{"compound": "BaSrAg2Se3", "space_group": "Cm", "method": "SevenNet-0 (machine-learned potential)", "energy of formation [eV per atom]": -1.21}
{"compound": "Zn2Hf2SO5", "space_group": "P1", "method": "DFT-HSE06", "energy of formation [eV per atom]": -2.44}